DFT results

crystal & case & method & remark & result \\
\hline
bare TiN(100) & reaction [C6H6N]* + GaCl3 → Cl* + [C6H6N]GaCl2 at a full inhibitor layer of aniline (bound by aniline → C6H6N* + ½ H2; 4.5 per nm²), 1.78 nm² cell, gas at 10 Pa & transition-state theory on rev-vdW-DF2//r2SCAN+rVV10 & not checked against measurements; an unconfirmed saddle; its electronic state is in doubt; with estimated vibrations & Arrhenius activation energy for reaction from the adsorbed state (250 °C) 1.65 eV; log10(k/s⁻¹) from the adsorbed state at 250 °C -2.8 \\
bare Ru(0001) slab & reaction [C3H4F3S]* + HfCl4 → Cl* + [C3H4F3S]HfCl3 at a full inhibitor layer of CF3C2H4SH (bound by CF3C2H4SH → C3H4SF3* + ½ H2; 5.7 per nm²), 1.57 nm² cell, gas at 10 Pa & transition-state theory on rev-vdW-DF2//r2SCAN+rVV10 & not checked against measurements; an inhibitor lifts off the surface, over an unknown barrier; from a constrained structure, not a true saddle; includes a rearrangement of the surface; the top may be a constrained point on the way into the layer; with estimated vibrations & Arrhenius activation energy for reaction from the adsorbed state (250 °C) 2.55 eV; log10(k/s⁻¹) from the adsorbed state at 250 °C -12.2; log10 γ (γ = reaction probability per collision) at 250 °C -27.3 \\
bare W(110) slab & reaction HfCl4 → HfCl3* + Cl* at a full inhibitor layer of phenol (bound by phenol → C6H5O* + ½ H2; 2.7 per nm²), less one molecule per cell,, 1.48 nm² cell, gas at 10 Pa & transition-state theory on rev-vdW-DF2//r2SCAN+rVV10 & not checked against measurements; with estimated vibrations & Arrhenius activation energy for reaction from the adsorbed state (250 °C) 0.77 eV; log10(k/s⁻¹) from the adsorbed state at 250 °C 5.7; common logarithm of the rate coefficient for the reverse process (per second) at 250 °C 10.2; lg(r_f / s⁻¹) per site, reverse reaction excluded, T = 250 °C 4.1 \\
hydroxylated (-111) surface of monoclinic HfO2 with terminal and bridging OH coverages of 2.3 and 2.3 nm⁻², respectively & reaction O-[C3H9Si]* + MoO2Cl2 → O-MoOCl2(O[C3H9Si])* at a full inhibitor layer of (dimethylamino)trimethylsilane (bound by SiMe3(NMe2) + H* → SiC3H9* + C2H7N; 3.1 per nm²), less one molecule per cell,, 1.31 nm² cell, gas at 10 Pa & transition-state theory on rev-vdW-DF2//r2SCAN+rVV10 & not checked against measurements; a higher saddle may lie on the way; the reference layer relaxed to a lower form; with estimated vibrations & Arrhenius activation energy for reaction from the adsorbed state (400 °C) 0.75 eV; log10(k/s⁻¹) from the adsorbed state at 400 °C 7.6; common logarithm of the rate coefficient for the reverse process (per second) at 400 °C 6.5; lg(r_f / s⁻¹) per site, reverse reaction excluded, T = 400 °C 4.1 \\
dehydrated surface of amorphous SiO2 bearing strained, exposed Si centers and 1.4 free OH groups per square nanometer & reaction Ru(EtCp)2 → RuC14H17* + H* (Ru(EtCp)2 = bis(ethylcyclopentadienyl)ruthenium) at a full inhibitor layer of aniline (bound by aniline → C6H6N* + H*; 1.4 per nm²), 1.45 nm² cell, gas at 10 Pa & transition-state theory on r2SCAN+rVV10 & not checked against measurements; one patch of a glass that a learned potential made; the slab has a lower form; with estimated vibrations & Arrhenius activation energy for reaction from the adsorbed state (250 °C) 2.39 eV; lg(A/s⁻¹) for the forward reaction of the adsorbed reactant, T = 250 °C 11.1; log10(k/s⁻¹) from the adsorbed state at 250 °C -12.0; common logarithm of the rate coefficient for the reverse process (per second) at 250 °C 3.0; lg(r_f / s⁻¹) per site, reverse reaction excluded, T = 250 °C -17.9 \\
bare Cu(111) slab & reaction Hf(MeCp)2Me2 → C14H19Hf* + H* (by C-H scission; Hf(MeCp)2Me2 = dimethylbis(methylcyclopentadienyl)hafnium), 1.48 nm² cell, gas at 10 Pa & transition-state theory on optB88-vdW//r2SCAN+rVV10 & r2SCAN+rVV10 missed its lab check on sticking probabilities & Arrhenius activation energy for reaction from the adsorbed state (250 °C) 1.38 eV; log10(k/s⁻¹) from the adsorbed state at 250 °C -0.5; common logarithm of the rate coefficient for the reverse process (per second) at 250 °C 6.0; log10 γ (γ = reaction probability per collision) at 250 °C -8.2 \\